Calculated properties

HSE06 on r²SCAN geometries predicts that an O atom (bonded to 2 In, 1 Ga and 1 Zn; 2.54 Å from the defect) at an O vacancy with one H 2.2 Å away (charge -1; as H on metal; the missing O was bonded to 2 In and 1 Zn; the metals nearest to the vacant site are In at 1.6 Å, Zn at 1.7 Å, In at 2.4 Å, Ga at 3.3 Å and In at 3.5 Å) in amorphous In-Ga-Zn oxide (In:Ga:Zn = 3:1:1) (remark: such values missed their lab check; a learned potential made the glass; it may ionize in a larger cell; metals trap two of the electrons, and in HSE06 such forms are almost never as stable as charge +1) has a C_Q (e²qQ/h) of ¹⁷O of -3.45 MHz.
r2SCAN gives one impact of a neutral 35 eV Ar atom on clean β-Si3N4 (0001) surface after reconstruction (0 K slab, normal-incidence trajectory whose line lies 1.78 Å from N 0.8 Å under the top and 0.46 Å from Si 1.9 Å under the top, taken at the projectile's force maximum) (remark: not checked against measurements; one trajectory, not a mean) a potential energy with respect to the substrate at rest and the projectile at infinite separation of 19.07 eV.
r²SCAN+rVV10 predicts that a C atom (bonded to H and 2 C, and to Ge of the surface) of intact adsorbed Pt(MeCp)Me3 on Ge(100)-p(2×2) (clean, buckled dimers) (adsorbed at a surface density of 0.78 × 10¹⁴ per cm²) (remark: partly dissociated, with a bond stretched by over 18%; at best metastable, as a reacted form is lower) has a C-H bond distance of 1.09 angstrom, an internuclear distance of the carbon-carbon bond of 1.48 angstrom, a length of the C-Ge bond to the substrate of 2.07 angstrom and a height along the surface normal, measured from the adsorbate-free slab's topmost heavy atom of 1.4 angstrom.
r²SCAN on HSE06 geometries predicts that a vacancy of Si in ZrSiO4 (I41/amd) (charge 0, spin 1, about C1 symmetry, nucleus: Zr with 8 O at 2.03 to 2.46 Å, 3.39 Å from the atom with the most spin) (remark: a lower, rearranged state exists; the state is in doubt; the isotropic part is numerically unsure by about 3 MHz; the isotropic part lacks core polarization; in a test radical the isotropic part was over 25% off the all-electron value) has an isotropic ⁹¹Zr HFCC of -2.62 MHz.
RPBE on rescaled r²SCAN geometries gives a free-standing 1.06 nm thick (110) film of OsAl (Pm-3m) (5 atomic layers, 300 K, current along [001]) (remark: not checked against measurements) a ballistic-limit G/W (chemical potential shift Δμ = -0.2 eV) of 15.0 G₀/nm, a ballistic-limit G/W (chemical potential shift Δμ = -0.1 eV) of 15.0 G₀/nm, a ballistic-limit G/W (chemical potential shift Δμ = +0.1 eV) of 14.5 G₀/nm and a ballistic-limit G/W (chemical potential shift Δμ = +0.2 eV) of 13.3 G₀/nm.
r²SCAN+rVV10//rev-vdW-DF2 predicts that adsorbed SiHF on Ir(100) (remark: the same calculation in rev-vdW-DF2 missed its lab check) has a reaction energy to form it from the gases HF, SiH4 and H2 of -3.47 eV.
r2SCAN predicts that interstitial H in amorphous In2O3 (in cells of 150 atoms) (q = -1, H attached to an O that binds In at 2.18 Å and 2.20 Å, with the second-nearest O 1.68 Å from H) (remark: a learned potential made the glass; this method's wavenumbers just missed their lab check) has a ν_O-H (harmonic) of 3196 cm⁻¹, a d(O–H) of 0.989 angstrom and a q_Bader(H) of 0.60 e.
r²SCAN+rVV10//rev-vdW-DF2 gives the reaction Me-amd* + HI* → HMe-amd* + I* on Co(0001) (HMe-amd: N,N'-dimethylacetamidine, Me-amd: N,N'-dimethylacetamidinate) (remark: not checked against measurements) a reaction energy relative to isolated adsorbed species, without coadsorbate interactions of -1.78 eV.
r²SCAN+rVV10 gives one H atom on free-standing monolayer h-BN with a six-atom hole (one ring) (where it lands) an out-of-plane distance from the sheet's midplane of 0.00 angstrom, a Bader charge q on the H atom of 0.47 e, an on-site magnetic moment of H within the PAW radius of 0.00 Bohr magnetons, a shortest guest–sheet H–N distance of 1.02 angstrom, a displacement of the most displaced sheet atom of 0.29 angstrom and a net magnetic moment of 1 Bohr magnetons.
r²SCAN+rVV10 gives the band of the symmetric Si-O stretch of O bonded to C and Si (mixed with the symmetric Si-O stretch of O bonded to two Si; motion of the slab's own bonds; one mode per cell) at the reacting site after the step O-H* + Si(nPr)(OMe)3 → O-Si(OMe)3* + C3H8 on a-SiO2 (4.1 OH/nm²) (1.5 nm² surface cell) (remark: not checked against measurements; one small patch, and a learned potential made the glass; the product may have lower forms; less sure, as it couples to atoms that were held) an out-of-plane IR intensity per cell of 0.7 km/mol.
RPBE//r²SCAN+rVV10 predicts that the reaction N-H* + TiI4 → N-TiI3* + HI (first ligand exchange) on TiN(111) capped by a complete NH layer occupying the next N layer's sites (0.93 nm² supercell) (remark: not checked against measurements) has a reaction energy with both reactants and products at infinite separation of 0.88 eV and an energy of reaction from isolated reactants to isolated products, at the best site identified of 0.19 eV.
r²SCAN+rVV10 predicts that a surface Si atom (bonded to 3 Si, and to Si of the adsorbate; level with the adsorbate-free surface's top heavy atom) beside the adsorbed product of the step Si-H* + SiH3(NiPr2) → Si-SiH3* + HNiPr2 on Si(110), with one H on each top Si atom (coverage 0.80 per nm²) (remark: the product may have lower forms) has a minimum Si–Si bond length of 2.35 angstrom, an upper end of the Si–Si bond-length range of 2.36 angstrom and a length of the Si–Si bond to the adsorbate of 2.35 angstrom.
rev-vdW-DF2//r²SCAN+rVV10 gives the reaction Ga(tfac)* + Htfac(g) → Ga(tfac)2* + H* (on O) (tfac = trifluoroacetylacetonate) at a top Ga atom (originally bonded to 3 O) on unmodified β-Ga2O3(010) surface (1.37 nm² supercell) (remark: not checked against measurements; a state may be metastable; crowded by its periodic images; the surface is metastable, as it has a lower form) a reaction energy of ligand uptake of -2.15 eV.
r2SCAN predicts that zinc-doped AlP (F-43m) with a dopant concentration of 3.8×10²⁰ atoms/cm³ (1.56% of the aluminum replaced) (regularly spaced neutral dopants, constrained to the pristine r2SCAN cell, no SO coupling) (remark: not checked against measurements) has an EV − EF (undoped host with the same number of holes in jellium) of 0.080 eV.
rev-vdW-DF2 predicts that RuCl adsorbed on CsCl-type RuSi(110), Ru/Si termination, Si precoverage 14.4 nm⁻² (supercell area of 0.97 nm²) (remark: this method missed its lab check on clean surfaces; an adsorbed state may be short-lived) has a formation energy with Ru(s), HCl(g) and H2(g) as reference states of -1.35 eV and a change in adsorption energy relative to the clean surface (positive = weaker binding) of -1.63 eV.
binary-encounter-Bethe (BEB) theory on G0W0 levels//ωB97X-D3(BJ) predicts that gaseous As(OH) (name: hydroxoarsenic) (remark: not checked against measurements) has an electron-impact ionisation rate coefficient for Maxwellian electrons at kT = 2 eV of 3.4e-16 m³/s, an electron-impact ionisation rate coefficient for Maxwellian electrons at kT = 3 eV of 2.1e-15 m³/s, an electron-impact ionisation rate coefficient for Maxwellian electrons at kT = 5 eV of 1.1e-14 m³/s and an electron-impact ionisation rate coefficient for Maxwellian electrons at kT = 10 eV of 4.9e-14 m³/s.
G0W0@ωB97X-D3(BJ)//ωB97X-D3(BJ) predicts that gaseous Ir(EtCp)2 (name: bis(ethylcyclopentadienyl)iridium) (remark: not checked against measurements) has a binding energy of occupied level 13 counted down from the HOMO, degenerate levels counted once of 12.0 eV, a binding energy of occupied level 14 counted down from the HOMO, degenerate levels counted once of 12.3 eV, a binding energy of occupied level 15 counted down from the HOMO, degenerate levels counted once of 12.6 eV, a binding energy of occupied level 16 counted down from the HOMO, degenerate levels counted once of 13.0 eV, a binding energy of occupied level 17 counted down from the HOMO, degenerate levels counted once of 13.4 eV and a binding energy of occupied level 18 counted down from the HOMO, degenerate levels counted once of 13.6 eV.
r2SCAN gives an O atom (bonded to 3 Ga; 2.76 Å from the defect) (the higher in shift of 2 such) at an O vacancy holding one H (charge -1; as H on metal; the missing O was bonded to 3 Ga; nearest metals Ga at 1.6 Å, Ga at 2.1 Å, Ga at 2.2 Å, Zn at 3.2 Å and Ga at 3.6 Å) in amorphous GaZnO_x (Ga/Zn = 5/1) (remark: not checked against measurements; a learned potential made the glass; metals trap two of the electrons; without the cell's charged background, about 0.2 eV higher per unit of positive charge; with the core hole its sign may differ) an initial-state O 1s core-level shift (CLS) from the mean O binding energy in the defect-free film of 0.38 eV and an O 1s binding energy shift without final-state effects, relative to the same atom in the absence of the defect of -0.19 eV.
r²SCAN ΔSCF predicts that a substitutional Be impurity at the Ga site next to interstitial F in wurtzite GaN (charge 0, atom: Be with 1 F at 1.62 Å and 3 N at 1.72 to 1.79 Å, part of the defect) (remark: such values missed their lab check, which had only other elements) has a Be 1s core-level binding energy shift relative to substitutional Be on the Ga site in charge state -1 of 0.83 eV.
r²SCAN on HSE06 geometries gives interstitial Ta in cubic GaAs (charge +1, spin 1, about C3v symmetry, nucleus: As with 4 Ga at 2.45 to 2.59 Å and 1 Ta at 2.89 Å, 2.89 Å from the atom with the most spin, mean of 3 alike) an eQV_zz/h at the ⁷⁵As nucleus of 43.8 MHz and an atomic spin population (Voronoi partitioning) of 0.037 electrons.
harmonic transition-state theory on rev-vdW-DF2 predicts that the elementary step MoCl5* → MoCl4* + Cl* on CO-covered Mo(321) with 7.2 preadsorbed CO per nm² (supercell area of 1.11 nm²) (remark: this method missed its lab check on clean surfaces' barriers; the layer rearranges into a higher form than its reference, and a lower one may exist; it may split as it lands; may be too fast, as any rise to the separated fragments isn't counted) has a log₁₀ of the forward rate constant kf (s⁻¹) at 200 °C of 10.9, a log₁₀ of the forward rate constant kf (s⁻¹) at 300 °C of 11.2 and a log₁₀ of the forward rate constant kf (s⁻¹) at 400 °C of 11.5.
r²SCAN+rVV10 predicts that one H atom on free-standing graphene with a divacancy (where it lands) has a maximum guest harmonic frequency in the rigid-sheet approximation of 2845 cm⁻¹, a harmonic frequency of the adsorbate's 2nd highest mode (frozen substrate) of 1122 cm⁻¹ and a harmonic frequency of the adsorbate's 3rd highest mode (substrate held fixed) of 990 cm⁻¹.
r2SCAN gives a substitutional W impurity at the Hf site next to a Hf monovacancy in baddeleyite-type HfO2 (μ_tot(q = +2) = 2 μB, μ_tot(q = +1) = 1 μB) (remark: the same atoms are lower as another defect; the pair isn't bound at some charges) a mass-weighted lattice relaxation ΔQ between the +2 and +1 charge states of 3.67 amu^½ Å and a largest single-atom relaxation between charge states +2 and +1 of 0.28 angstrom.
r²SCAN with a full core hole gives an O atom (neighbours Ga at 1.88 Å (which has 5 O), In at 2.01 Å (5 O), In at 2.09 Å (6 O)) in a-InGaZnO4 obtained at a quenching rate of 270 K ps⁻¹ (defect-free melt-quenched model 8, after rearrangement to a lower-energy configuration, 1 eV broadening, energies calibrated against the measured peak of ZnO) (remark: such values missed their lab check; a learned potential made the glass) a rising-edge energy at 0.25 Mb in the O K-edge absorption spectrum of 531.22 eV, an O K-edge XAS centroid (528–548 eV) of 538.77 eV, a 1st peak energy in O K-XANES (of 4 peaks) of 532.4 eV, an O K-edge XAS peak position (peak 2 of 4) of 534.8 eV, an O K-edge absorption peak energy (3rd of 4 peaks) of 538.7 eV and a photon energy of the 4th of 4 absorption maxima at the oxygen K edge of 545.3 eV.
RPBE gives In at the Mo/SiO2 coincidence phase boundary, (110) plane of Mo against the O-terminated (0001) plane of α-quartz SiO2 (one solute per 1.19 nm² of interface, lattice-matched at 17:6 surface cells with a 4.7° twist, mismatch strain of -0.9% and -4.3% taken up by SiO2) (remark: the same calculation in r2SCAN missed its lab check; an idealized interface, with no sites tried inside the SiO2; the partner has distorted; the conductor would break within itself first; the fracture surfaces are metastable; the bare oxygen-rich face may have a lower form) a Rice-Wang change in work of separation per solute atom, solute on the Mo fracture surface (negative if embrittling) of -2.89 eV.
PBEsol gives the band of the Hf-Si stretch of Si bonded to three Ge and Hf (mixed with the motion of the slab's own bonds; one mode per cell) at the reacting site after the step Si-H* + HfCl4 → Si-HfCl3* + HCl on H-passivated Si0.5Ge0.5(100)-2×1 surface with one H atom per dimer atom (1.2 nm² surface cell) (remark: one random arrangement of the alloy; the product may have lower forms) a ⟨d⟩ of the stretching bonds of 2.637 angstrom.
B3LYP-D4/C-PCM predicts that the first transition state in the aqueous cleavage of the Si-O bond of Si(OH)3-OSi(OSiH3)3 (a cluster model of SiO2) by acid hydrolysis with H3O⁺ (3 further explicit waters, etchant at 1 mol/L, associative path; at this point: Si-O forms and H transfer) has a Si-O bond distance (bond to the leaving group) of 1.815 angstrom, an imaginary frequency (absolute value) of 287 cm⁻¹, a forming Si–O bond distance of 1.977 angstrom and an angle of the bond being formed to the leaving-group bond of 179 deg.
r²SCAN+rVV10 gives the reaction CH3* + H* → CH4(g) (recombinative desorption) at a threefold atom at the trench's edge and the dimer atom that it bears (In-CH3 and As-H) on otherwise adsorbate-free β2(2×4) InAs(001) (2.96 nm² supercell) a ΔZPE‡ of -0.09 eV and a zero-point energy correction to the reaction energy to the separated products of 0.04 eV.
PBE0-D3(BJ) on r²SCAN+rVV10 geometries predicts that the reaction B-O + CH3OH → B-OCH3 + H-O of one molecule with one B-O bond in borophosphosilicate glass (BPSG) with 3 B and 2 P atoms per 14 Si atoms (Si28B6P4O75 cell) (one site chosen for a low-lying TS, bond length 1.38 Å, attacked B neighbors: 3 O, leaving O neighbors: 1 B + 1 Si, B–O–Si angle: 127°) (remark: the glass is a bond-switching model) has a theoretical Eg(Γ) before the molecule arrives of 7.73 eV, a theoretical Γ-point electronic gap of the cell in the initial state (molecule in place, not yet reacted) of 7.72 eV, a theoretical zone-centre energy gap of the cell at the reaction's saddle point of 7.76 eV and a theoretical Eg(Γ) of the product cell of 7.76 eV.
a mean-field microkinetic model on optB88-vdW//rev-vdW-DF2 (worse than guessing on published processes) predicts that the Ru(DMPD)2/O2 thermal ALD process for Ru on Ru(10-11) (doses: 10 Pa for 2 s then 100 Pa for 10 s, with 5 s purges, dmpd: 2,4-dimethylpentadienyl) (remark: this model missed its lab check; the model has no sink for the precursor's carbon, so any that stays limits growth; saturation is unsure, as dense layers rebuild the surface; no growth of Ru, with solid RuO2 favoured; that may be false, as this functional puts deposition too far uphill) has a net areal density of Ru atoms added per cycle at 100 °C of 0.00 atoms/nm².
r²SCAN+rVV10 predicts that the reaction Ca-O + H2 → Ca-H + H-O of one molecule with one Ca-O bond in CaMgSi2O6 glass (at one 2.45 Å bond picked for a low product, with the attacked Ca bonded to 5 O, and the leaving O to 1 Si, 1 Mg and 1 Ca at angles of 98° and 137° to the bond) (remark: this method missed its lab check on reaction energies; a learned potential made the glass; other bonds change too; the search is unsure in glasses with a metal) has a Gibbs energy of reaction ΔrG (25 °C, all partial pressures 1 bar) of 1.22 eV, a Gibbs energy of reaction ΔrG (400 °C, all partial pressures 1 bar) of 1.72 eV and a Gibbs energy of reaction ΔrG (900 °C, all partial pressures 1 bar) of 2.39 eV.
harmonic transition-state theory on optB88-vdW//rev-vdW-DF2 gives the reaction Al(CH3CH(CH2)CH3)3* → Al(CH3CH(CH2)CH3)2* + CH3CH(CH2)CH3* on Al-terminated θ-CuAl2(001) precovered with 1.1 iPr-amd per nm² (1.83 nm² cell, iPr-amd: N,N'-diisopropylacetamidinate) (remark: the same calculation in rev-vdW-DF2 missed its lab check on clean surfaces' barriers; the layer rearranges into a higher form than its reference, and a lower one may exist; the barrier may be far too high, as the top wasn't joined to the reactant; any barrier to entering the layer is left out; no saddle, as the path falls straight to the products; may be too fast, as any rise to the separated fragments isn't counted) a log10 γ (reaction probability per gas-phase collision with the surface, no blocking by the layer, 300 °C) of -4.2.